Computed values

Within harmonic transition-state theory on r2SCAN+rVV10//rev-vdW-DF2, the elementary step SiBr2* → SiBr* + Br* on the Si-terminated (210) surface of HfSi (cell with b < c < a) (remark: the same calculation in rev-vdW-DF2 missed its lab check on barriers) is found to have a log10 of the forward rate constant in s⁻¹ (200 °C) of 11.1, a log10 of the forward rate constant in s⁻¹ (300 °C) of 11.4, a log10 of the forward rate constant in s⁻¹ (400 °C) of 11.6, a log10 of the backward rate constant in s⁻¹ (300 °C, per site at unit coverages) of 9.3 and a log10 of the reaction probability per collision from the gas (300 °C) of 0.0.

Within harmonic transition-state theory on r2SCAN+rVV10//rev-vdW-DF2, NH3* → NH2* + H* on Ir(211) already carrying 9.1 × 10¹⁴ NH/cm² (periodic surface cell of 1.09 square nanometres) (remark: the same calculation in rev-vdW-DF2 missed its lab check on clean surfaces' barriers; the layer rearranges into a higher form than its reference, and a lower one may exist) is found to have a log10 of the backward rate constant in s⁻¹ (300 °C, per site at unit coverages) of 3.4.

A Zn atom (bonded to 4 O; 3.28 Å from the defect) at an O vacancy holding two H (charge +2; as one H on metal and a hydroxyl; the missing O was bonded to 2 Ga and 2 Zn; nearest metals Ga at 1.9 Å, Zn at 1.9 Å, Ga at 2.4 Å, Zn at 2.5 Å and Zn at 3.3 Å) in amorphous Ga-Zn oxide (Ga:Zn = 2:1) was studied in r2SCAN (remark: such values missed their lab check; a learned potential made the glass; the sign means little, as η is near 1), where its quadrupole coupling C_Q of ⁶⁷Zn equals 16.6 MHz and its field-gradient asymmetry η equals 0.98.

Within PBEsol ΔSCF on r2SCAN+rVV10 geometries, a surface Ga atom (bonded to 4 O, and to O of the adsorbate; 2.3 Å below the adsorbate-free surface's top heavy atom) beside the adsorbed product of the step O-SnMe(NMe2)2* + H2O → O-SnMe(NMe2)(OH)* + HNMe2 (earlier: SnMe(NMe2)3 binds at O-H and loses NMe2 as HNMe2) on a-InGaZnO4 with OH coverage of 6.9 nm⁻² (areal coverage of 0.86 per square nanometer) (remark: its lab check passed, but had no case like this; one small patch, and a learned potential made the glass; the surface is metastable, as it has a lower form; the product may have lower forms) is found to have a core-level Ga 2p3/2 binding-energy shift (relative to the substrate's own line) of 0.49 eV.

Within optB88-vdW//rev-vdW-DF2, SiH2I2* → SiHI2* + H*, Ni/Si-terminated NiSi(111), 1.9 Me-amd nm⁻² precoverage (1.54 nm² cell, Me-amd: N,N'-dimethylacetamidinate) (remark: not checked against measurements; a pose with a barely broken bond is lower; an adsorbed state may be short-lived; it may split as it lands; the layer rearranges into a higher form than its reference, and a lower one may exist; the search may have missed a lower arrangement of the layer) is found to have a reaction energy (each species adsorbed separately) of -1.19 eV.

wurtzite GaN with Sr on 4.17% of the cation sites and Ge on 4.17% of the cation sites (stress-free, one quasi-random Ga44Sr2Ge2N48 cell) was studied in r2SCAN+rVV10, where its mean Born effective charge of N (perpendicular to c) equals -2.66 e and its mean Born effective charge of N (along c) equals -2.78 e.

an O vacancy with added H near the interface of amorphous HfO2 on amorphous SiO2 (model 2) (0.3 Å into the amorphous HfO2 from interface 1) was studied in HSE06 (remark: one site in one model; shallow levels aren't counted; the passivant doesn't stay bonded at the defect), where its stable charge with the Fermi level at the VBM of amorphous HfO2 equals 3 e and its stable charge with the Fermi level at the CBM of amorphous HfO2 equals -1 e.

Within HSE06 on r2SCAN geometries, an O atom (bonded to 3 In and 1 Zn; 3.44 Å from the defect) at interstitial H (charge +1; as a hydroxyl; nearest metals Ga at 2.5 Å, Zn at 2.6 Å, In at 3.0 Å, Zn at 3.0 Å and Zn at 3.1 Å) in amorphous oxide with a metal composition of In:Ga:Zn = 1:3:6 (remark: such values missed their lab check; a learned potential made the glass) is found to have a quadrupole coupling C_Q of ¹⁷O of -2.96 MHz.

The Y–Y complex (YZr–YZr) in monoclinic zirconia (charge -1, spin 1/2, about C1 symmetry, nucleus: Zr with 7 O at 2.06 to 2.24 Å, 2.12 Å from the atom with the most spin) was studied in DD-PBE0 on HSE06 geometries (remark: this charge is never the stable one; the isotropic part is numerically unsure by about 3 MHz; the isotropic part lacks core polarization), where its isotropic ⁹¹Zr hyperfine coupling a equals 11.6 MHz.

the gas-phase ion-pair formation e⁻ + Te(NH2)(NEt2) → Te(NEt2)⁺ + NH2⁻ + e⁻ was studied in ωB97M-V//ωB97X-D3(BJ) (remark: not checked against measurements; a ground state's spin is unsure; spin-contaminated), where its thermochemical threshold energy at 0 K equals 8.85 eV.

an N vacancy with added F near the Si3N4/Si(001) interface (d_int = 2.1 Å (in a-Si3N4, from interface #1)) was studied in HSE06 (remark: one site in one model; this method missed its lab check), where its isotropic Si-29 hyperfine coupling of the atom with the most spin (charge state -1) equals -1072.0 MHz.

Al on Si's site next to Sn on Si's site in alpha-quartz SiO2 (P3221) (charge 0, C1 symmetry) was studied in RPBE at r2SCAN's lattice, where its mean distance from Al to 3 O neighbours (for the defect's Al) equals 1.737 Å.